Simulation summary

Calculations on Al6ON3 (P3m1) with r2SCAN yield an enthalpy of formation of -1.47 eV/atom. Calculations on Ag2Mg2SiO5 (P21/m) with r2SCAN yield a ρ of 4.72 g/cm^3, an E_compound − E_competing phases of 94 meV/atom and a cohesive energy of the solid of 4.91 eV/atom. Calculations on Cr3WN4 (P-6m2) with r2SCAN yield a ρ of 9.12 g/cm^3, an E_compound − E_competing phases of 315 meV/atom, a cohesive energy of the solid of 5.15 eV/atom and a N(EF) of 0.47 per eV per atom. Calculations on Sc2ZrTaN5 (Cmc21) with r2SCAN yield a net magnetic moment μ of 0.00 μB per atom. With r2SCAN+rVV10, we obtain for CdBeSe2 (Pna21) a modulus of elasticity in shear of 29 GPa and a modulus of elasticity in tension of 75 GPa. With r2SCAN, we obtain for Sr2FeAuS4 (P42/mmc) a net magnetic moment μ of 0.00 μB per atom. Calculations on CoNi (R-3m) with r2SCAN yield an enthalpy of formation of 0.01 eV/atom. Calculations on Mg2CoWO6 (C2/m) with r2SCAN+U yield a net magnetic moment μ of 0.00 μB per atom. Calculations on CoAlB (C2/m) with r2SCAN yield a maximum local moment m_max of 1.07 Bohr magnetons, a net magnetization of 0.05 T and a Fermi-level spin polarization magnitude of 0.00 %. With G0W0 from HSE06 with spin-orbit coupling, we obtain for Sb2PoTe2 (R-3m) (start: HSE06) a class margin from G₀W₀ quasiparticle energies of 0.26 eV, an E_inv (G0W0, negative for inverted bands) of -0.26 eV and a lasting inversion energy from one-shot GW of -0.26 eV. With r2SCAN, we obtain for BaLa3O3 (P4/nmm) an enthalpy of formation of -2.59 eV/atom. With r2SCAN, we obtain for the (130) surface plane of CrB-type NiB (no spin) a surface energy per unit area of 1.98 J/m^2. With r2SCAN, we obtain for Mg4HfN4 (P1) an enthalpy of formation of -1.18 eV/atom. Calculations on PdAs2 (Pa-3) (double counting: fixed, bands: r2scan, kelvin: 600) with r2SCAN+DMFT at 600 K with a fixed double counting yield a magnetic-ion share of the DMFT DOS at the gap edge where that share is smaller (0 if gapless or if a wide band sets the gap) of 0.00 %. Calculations on BiSc2AlTe5 (Pm) with r2SCAN+rVV10 yield a ρ of 5.68 g/cm^3, an E_compound − E_competing phases of 37 meV/atom, a cohesive energy of the solid of 3.97 eV/atom and a N(EF) of 0.11 per eV per atom. With r2SCAN, we obtain for GaHfN (P3m1) an atomic volume of 13.9 A^3/atom.